crystal  space group  theory  calculated band gap [eV]
trigonal Cs2PdC2  P-3m1, trigonal  PBEsol+SOC  1.53